DFT results

[r²SCAN] InCoFeHf [F-43m] (remark: without LO-TO splitting): highest-frequency Γ mode without LO–TO splitting = 240 cm^-1
[HSE06] MgLaAgPb2 [I-4m2]: calculated band gap = 0.00 eV